DFT results

Calculations on YOsO4 (P21/c) with hybrid DFT (HSE06) yield a maximum local magnetic moment of 1.27 μ_B, a saturation magnetisation μ_0M_s of 0.00 T and an energy of the lowest non-ferromagnetic order relative to the ferromagnetic state of -184 meV per magnetic atom.